At the r2SCAN ΔSCF on r2SCAN+rVV10 geometries level, a surface Hf atom (bonded to 4 O and 3 Cl, and to F of the adsorbate; 2.0 Å below the adsorbate-free surface's top heavy atom) beside reacted HF (split into F (on Hf) and H (on Cl)) on chlorinated monoclinic HfO2(-111), with 2.3 terminal Cl and 6.9 bridging Cl per nm² (coverage 0.76 per nm²) (remark: its lab check passed, but had no case like this; other products may be lower; less sure for a transition metal in a compound) shows a core-level Hf 4f7/2 binding-energy shift (relative to the substrate's own line) of 0.39 eV, an initial-state part of the Hf 4f7/2 shift (relative to the substrate's own line) of 0.35 eV and a final-state (screening) part of the Hf 4f7/2 shift (relative to the substrate's own line) of 0.04 eV.
According to r2SCAN ΔSCF on r2SCAN+rVV10 geometries, a Hf atom (in Cl3Hf; bonded to 3 Cl, and to 2 F of the surface) of reacted HfCl4 (split into Cl3Hf (on F) and Cl (on Al)) on fluorinated α-Al2O3(1-102), with 8.2 terminal F and 8.2 bridging F per nm² (coverage 0.82 per nm²) (remark: not checked against measurements; the surface is metastable, as it has a lower form; other products may be lower; less sure for a transition metal in a compound) has a core-level Hf 4f7/2 binding-energy shift (relative to Hf bonded to 4 Cl in gaseous HfCl4) of 2.02 eV, an initial-state part of the Hf 4f7/2 shift (relative to Hf bonded to 4 Cl in gaseous HfCl4) of 2.56 eV and a final-state (screening) part of the Hf 4f7/2 shift (relative to Hf bonded to 4 Cl in gaseous HfCl4) of -0.54 eV.
According to HSE06 ΔSCF on r2SCAN+rVV10 geometries, a Hf atom (bonded to 4 N, and to 2 O of the surface) of intact adsorbed Hf(NMe2)4 on hydroxylated monoclinic ZrO2(-111), with 4.5 bridging OH per nm² (coverage 0.75 per nm²) (remark: not checked against measurements; a bond of the surface opens; less sure for a transition metal in a compound) has a core-level Hf 4f7/2 binding-energy shift (relative to Hf bonded to 4 N in gaseous Hf(NMe2)4) of 0.26 eV.
At the r2SCAN ΔSCF on r2SCAN+rVV10 geometries level, a Hf atom (in a molecule with no bond to the surface; bonded to 3 N and 5 C) of intact adsorbed HfCp(NMe2)3 on SiO2(101) (α-cristobalite, OSiMe3: 2.4 nm⁻², OH: 2.4 nm⁻²) (coverage = 0.61/nm2) (remark: not checked against measurements; one of several forms of this termination; less sure for a transition metal in a compound) shows a core-level Hf 4f7/2 binding-energy shift (relative to Hf bonded to 3 N and 5 C in gaseous HfCp(NMe2)3) of -0.70 eV, an initial-state part of the Hf 4f7/2 shift (relative to Hf bonded to 3 N and 5 C in gaseous HfCp(NMe2)3) of -0.12 eV and a final-state (screening) part of the Hf 4f7/2 shift (relative to Hf bonded to 3 N and 5 C in gaseous HfCp(NMe2)3) of -0.58 eV.
According to r2SCAN ΔSCF on r2SCAN+rVV10 geometries, a Hf atom (in C9H24HfN3; bonded to 3 N, and to 2 O of the surface) of the adsorbed product of the step O-H* + Hf(NEtMe)4 → O-Hf(NEtMe)3* + HNEtMe on hydroxylated hexagonal La2O3(0001), with 10.0 OH per nm² (coverage 0.83 per nm²) (remark: not checked against measurements; one of several forms of this termination; the surface is metastable, as it has a lower form; the product may have lower forms; a little less sure, as it converged slowly; less sure for a transition metal in a compound) has a core-level Hf 4f7/2 binding-energy shift (relative to Hf bonded to 4 N in gaseous Hf(NEtMe)4) of -1.33 eV and a final-state (screening) part of the Hf 4f7/2 shift (relative to Hf bonded to 4 N in gaseous Hf(NEtMe)4) of -0.71 eV.
According to r2SCAN ΔSCF on r2SCAN+rVV10 geometries, a Hf atom (bonded to 4 N, and to N of the surface) of intact adsorbed Hf(NMe2)4 on amorphous Si3N4 surface bearing 4.3 F nm⁻² and 4.3 NH nm⁻² (coverage = 0.86/nm2) (remark: not checked against measurements; one small patch, and a learned potential made the glass; the surface is metastable, as it has a lower form; less sure for a transition metal in a compound) has a core-level Hf 4f7/2 binding-energy shift (relative to Hf bonded to 4 N in gaseous Hf(NMe2)4) of 0.53 eV, an initial-state part of the Hf 4f7/2 shift (relative to Hf bonded to 4 N in gaseous Hf(NMe2)4) of 1.40 eV and a final-state (screening) part of the Hf 4f7/2 shift (relative to Hf bonded to 4 N in gaseous Hf(NMe2)4) of -0.87 eV.
At the r2SCAN ΔSCF on r2SCAN+rVV10 geometries level, a Hf atom (bonded to 4 N, and to O of the surface) of intact adsorbed Hf(NMe2)4 on amorphous Si2N2O with surface densities of 1.7 NH2, 3.4 OH and 3.4 NH per nm² (coverage = 0.85/nm2) (remark: not checked against measurements; one small patch, and a learned potential made the glass; the surface is metastable, as it has a lower form; less sure for a transition metal in a compound) shows a core-level Hf 4f7/2 binding-energy shift (relative to Hf bonded to 4 N in gaseous Hf(NMe2)4) of 0.07 eV, an initial-state part of the Hf 4f7/2 shift (relative to Hf bonded to 4 N in gaseous Hf(NMe2)4) of 0.87 eV and a final-state (screening) part of the Hf 4f7/2 shift (relative to Hf bonded to 4 N in gaseous Hf(NMe2)4) of -0.80 eV.
At the PBEsol ΔSCF on r2SCAN+rVV10 geometries level, a Hf atom (bonded to 3 N and C, and to 3 W of the surface) of intact adsorbed HfCp(NMe2)3 on clean W(110) surface (coverage = 0.88/nm2) (remark: not checked against measurements; partly dissociated, with a bond stretched by over 18%; less sure for a transition metal in a compound) shows a core-level Hf 4f7/2 binding-energy shift (relative to Hf bonded to 3 N and 5 C in gaseous HfCp(NMe2)3, after adding the adsorbate-free surface's work function) of -0.44 eV.
According to HSE06 ΔSCF on r2SCAN+rVV10 geometries, a Hf atom (bonded to 4 N, and to As of the surface) of intact adsorbed Hf(NMe2)4 on clean (110) surface of GaAs (coverage = 0.74/nm2) (remark: not checked against measurements; less sure for a transition metal in a compound) has a core-level Hf 4f7/2 binding-energy shift (relative to Hf bonded to 4 N in gaseous Hf(NMe2)4) of 0.76 eV.